Computed values

According to WC, MoTa₂HfC₄ [R3m, #160] has a density of states within about 0.2 eV of the Fermi level of 0.322 states/eV per atom. At the PBEsol level, Cu3SbS4 [I-43m] shows a density of states within about 0.2 eV of the Fermi level of 0.277 states/eV per atom.